DFT results

Calculations on a Zn atom (bonded to 4 O; 3.91 Å from the defect) at interstitial H (charge -1; as H on metal; nearest metals Zn at 1.7 Å, Zn at 1.8 Å, Ga at 3.3 Å, In at 3.5 Å and In at 3.6 Å) in low-density amorphous structure of InGaZnO$_{4}$ at 5.24 grams per cubic centimetre with LAK on r2SCAN geometries (remark: such values missed their lab check; a learned potential made the glass; usually not the lowest form at this charge; includes a lasting rearrangement of the glass) yield a quadrupole coupling C_Q of ⁶⁷Zn of -31.6 MHz.